DFT results

[r2SCAN meta-GGA] Pt2AuGa2 [P4/mbm], (100)-oriented surface, 14.8 Å thick film: mean distance to the nearest neighbour = 2.568 Å, distance between the film's outermost nuclei = 13.43 Å, shortest distance between two atoms = 2.484 Å
[SCAN+rVV10] Au2Ag3 [I4/mmm], cadmium atom occupying a silver lattice site (Cd_Ag) (next to 8 Ag and 4 Au), substitution level 1/15: density of states within about 0.4 eV of the Fermi level = 0.246 states/eV per atom